the reaction Ru(dmbd)(CO)3* → Ru(CO)3* + dmbd* on Al-terminated RuAl(100) precovered with 1.9 CH3CH(CH2)CH3 per nm², 1.61 nm² cell, dmbd: 2,3-dimethylbutadiene
functional: RPBE//rev-vdW-DF2
remark: DFT didn't follow the whole path; the reactant is unbound in this method, so this means little
E<sub>a</sub> from the adsorbed reactant: 0.27 eV

CH<sub>3</sub>CH(CH<sub>3</sub>)N* dissociating to CH<sub>3</sub>C(CH<sub>3</sub>)N* + H* on Al/Cu-terminated θ-CuAl<sub>2</sub>(101)
functional: rev-vdW-DF2
remark: this method missed its lab check
E<sub>a</sub> from the adsorbed reactant: 1.33 eV

SiH<sub>3</sub>CH<sub>3</sub>* → SiH<sub>2</sub>CH<sub>3</sub>* + H* step on a CoSi(100) slab with Co/Si termination and 0.6 iPr-dad per nm² already adsorbed, 1.56 nm² cell, iPr-dad: 1,4-diisopropyl-1,4-diazabutadiene
functional: rev-vdW-DF2
remark: this method missed its lab check on clean surfaces' barriers; an adsorbed state may be short-lived; it may split as it lands
E<sub>a</sub> from the adsorbed reactant: 0.23 eV

the reaction Zr(CH3O)(MeCp)2(CH3)* → Zr(cyclo[C(CH2)CHCHCHCH])(CH3O)(MeCp)(CH3)* + H* on Al-terminated D023-ZrAl3(110)
functional: RPBE//rev-vdW-DF2
remark: the reactant is unbound in this method, so this means little
E<sub>a</sub> from the adsorbed reactant: 1.76 eV

the reaction Ni(CH2CHCH)(Cp)* → Ni(Cp)* + CH2CHCH* on Al-terminated Ni2Al3(10-11)
functional: RPBE//rev-vdW-DF2
E<sub>a</sub> from the adsorbed reactant: 0.15 eV

CH<sub>3</sub>OH* → CH<sub>2</sub>OH* + H* on Ru(10-15) precovered with 1.2 dmpd nm⁻², 1.69 nm² cell, dmpd: 2,4-dimethylpentadienyl
functional: rev-vdW-DF2
remark: this method missed its lab check on clean surfaces' barriers
E<sub>a</sub> from the adsorbed reactant: 0.53 eV
transition-state energy relative to the separately adsorbed products: 0.87 eV

reaction Rh(cod)(Cp)* → Rh(cod)* + (Cp)* on Rh(211) precovered with 7.9 O per nm², 1.78 nm² cell, cod: 1,5-cyclooctadiene
functional: r2SCAN+rVV10//rev-vdW-DF2
remark: the same calculation in rev-vdW-DF2 missed its lab check on clean surfaces' barriers; the surface itself rearranges; the layer rearranges into a higher form than its reference, and a lower one may exist; an adsorbate's ring lies on the surface, and has nearly left its metal; the slab's lower magnetic state isn't used
E<sub>a</sub> from the adsorbed reactant: 0.24 eV

splitting of CH<sub>2</sub>CN* into CH<sub>2</sub>* + CN* on the mixed hafnium/nitrogen-terminated HfN(100) surface
functional: optB88-vdW//rev-vdW-DF2
remark: the same calculation in rev-vdW-DF2 missed its lab check
E<sub>a</sub> from the adsorbed reactant: 1.50 eV